Calculated properties

| Compound | Space group | Method | Plasma energy from the DMFT conductivity integrated up to 0.5 eV [eV] |
|---|---|---|---|
| L12 Fe3Ga | Pm-3m | r2SCAN+DMFT at 600 K with a fixed double counting, paramagnetic, from the conductivity under 0.5 eV | 4.63 |